Calculated properties

- SiO$_{2}$(101) (α-cristobalite, 4.9 single silanols/nm²), band of the antisymmetric deformation of CH3 bonded to N (8 modes per cell) at the reacting site before the step O-Hf(C5H5)(NMe2)2* → O-HfH(C5H5)(NMe2)* + MeN=CH2 (earlier: HfCp(NMe2)3 binds at O-H and loses NMe2 as HNMe2), cell area 1.6 nm²: r2SCAN+rVV10 (remark: such values missed their lab check in r2SCAN+rVV10) intensity-weighted band centre (harmonic) 1482 cm⁻¹, harmonic frequency of the deuterated isotopologue (D replacing H) 1064 cm⁻¹
- LaAuIn (P-62m), structure optimized with r2SCAN: HSE06 + Boltzmann transport with a constant mean free path (remark: the same calculation in r2SCAN missed its lab check; so anisotropic that a polycrystal's value can lie far from the mean) Hall carrier density at 295 K from the absolute value of the average Hall coefficient 0.818 ×10²² cm⁻³, Hall mobility μ$_{H}$ at 295 K per nanometer of mean free path 2.85 cm²/(V s)
- a-Si$_{3}$N$_{4}$ slab terminated by NH$_{2}$ (4.3 nm⁻²) and NH (4.3 nm⁻²), reaction [C5HF6O2]* + RuO4 → [C5HF6O2]O2RuO2* at a full inhibitor layer of hexafluoroacetylacetone (enol) (bound by Hhfac + NH2* → C5HO2F6* + NH3; 1.7 per nm²), less one molecule per cell,, at a gas pressure of 10 Pa, in a 1.16 nm² simulation cell: transition-state theory on HSE06-D3(BJ)//r2SCAN+rVV10 (remark: not checked against measurements; its edge-sharing tetrahedra may be unusually reactive; one patch of a glass that a learned potential made; the slab has a lower form; with estimated vibrations) Arrhenius activation energy for reaction from the adsorbed state (250 °C) 0.66 eV, log10 of the surface reaction rate constant relative to the adsorbed state, k in s⁻¹, T = 250 °C 5.6, common logarithm of the rate coefficient for the reverse process (per second) at 250 °C -7.4, log10 of the gross forward rate per site in s⁻¹ at 250 °C, not corrected for the reverse reaction -0.4
- CsCl-type ruthenium monosilicide: DFT-r2SCAN (remark: not checked against measurements) ρλ at constant λ 17.6 ×10⁻¹⁶ Ω m²
- amorphous In-Ga-Zn oxide (In:Ga:Zn = 2:2:1), O atom (bonded to 2 In and 1 Ga; 3.54 Å from the defect) at interstitial H (charge -1; as H on metal; nearest metals Ga at 1.6 Å, In at 2.7 Å, Zn at 2.8 Å, In at 3.1 Å and Ga at 3.5 Å): DFT-r2SCAN (remark: not checked against measurements; a learned potential made the glass; usually not the lowest form at this charge; includes a lasting rearrangement of the glass; without the cell's charged background, about 0.2 eV higher per unit of positive charge; with the core hole its sign may differ) initial-state O 1s core-level shift (CLS) from the mean O binding energy in the defect-free film -0.16 eV, O 1s binding energy shift without final-state effects, relative to the same atom in the absence of the defect 0.07 eV
- wurtzite gallium mononitride, Mo in an interstitial position, net magnetization 2 μB (q = +2), 1 μB (q = +1): DFT-r2SCAN ΔQ (+2/+1) 5.36 amu^½ Å, largest single-atom relaxation between charge states +2 and +1 0.45 Å
- reaction TiCl(NH$_{2}$)(g) + e⁻ → TiCl⁻(g) + NH$_{2}$(g): ωB97M-V//ωB97X-D3(BJ) (remark: not checked against measurements) thermochemical threshold at 0 K 2.86 eV
- Ce-substituted Pbca Hf$_{0.5}$Zr$_{0.5}$O$_{2}$ (antipolar orthorhombic), Ce/(all cations) = 25%, fully relaxed Hf$_{12}$Zr$_{12}$Ce$_{8}$O$_{64}$ supercell, one special quasi-random structure: DFT-r2SCAN smallest pseudocubic lattice constant 5.154 Å, intermediate axis length of the pseudocubic unit cell 5.187 Å, longest edge of the pseudocubic cell 5.321 Å